[r²SCAN with HSE06 band edges] gallium/zinc telluride (001) contact (remark: this method failed a lab check: a barrier's change between two contacts on one III–V crystal; this method failed a lab check: a barrier's change between two nitrides or other such compounds on Si or Ge): electron barrier = 1.00 eV, hole barrier = 0.957 eV
[r²SCAN+rVV10] R-3m Bi4Se3(0001) on Pm-3m LaAlO3(110): shortest distance across = 3.14 Å, interface dipole = -0.0737 eV
[r²SCAN+rVV10 with HSE06 band edges] silica (100) (P4_12_12) on top of orthorhombic Na3AgO2 (112): valence offset (film less substrate) = -4.17 eV, conduction offset (film less substrate) = 1.09 eV
[r²SCAN] W3Ta on amorphous Al2O3 (remark: a learned potential made the glass): work function of the parted electrode = 4.16 eV, unrelaxed work of separation = 2.92 J/m²